DFT results

According to PBEsol, HfPtPdZn in I-4m2 (remark: without LO-TO splitting) has an ω_max(Γ) of 188 cm⁻¹.

At the PET-OMat-S (machine-learned potential) level, SrSi2 in P63/mmc (remark: without LO-TO splitting) shows an ω_max(Γ) of 414 cm⁻¹.

At the PBEsol level, CoPt2Ni in P4/mmm (remark: without LO-TO splitting) shows an ω_max(Γ) of 242 cm⁻¹.

At the PET-OMat-S (machine-learned potential) level, AgAuIn2 in Amm2 (remark: without LO-TO splitting) shows an ω_max(Γ) of 143 cm⁻¹.

At the SevenNet-0 (machine-learned potential) level, V3Mo3Ge2Si in P-62m (remark: without LO-TO splitting) shows an ω_max(Γ) of 408 cm⁻¹.

According to PBEsol, NiF3 in R-3c (on the lattice of PdF3) (remark: without LO-TO splitting) has an ω_max(Γ) of 435 cm⁻¹.

At the r2SCAN level, Pt4Pd6LiZn in I4/mmm (remark: without LO-TO splitting) shows an ω_max(Γ) of 403 cm⁻¹.

According to PET-OMat-S (machine-learned potential), Li2InGaTe4 in I-4 (remark: without LO-TO splitting) has an ω_max(Γ) of 306 cm⁻¹.